Simulation summary

Q: What does PBEsol give for the band of the rock of CH3 bonded to Si (the higher in wavenumber of 2 such; 2 modes per cell) at the reacting site after the step O-H* + SiMe3(NEt2) → O-SiMe2(NEt2)* + CH4 on α-cristobalite SiO2(101) surface with 4.9 single silanol groups per nm² (cell area 1.6 nm²) (remark: such values missed their lab check in r2SCAN+rVV10; the product may have lower forms)?
A: The intensity-weighted ⟨ν̃_harm⟩ is 810 cm-1.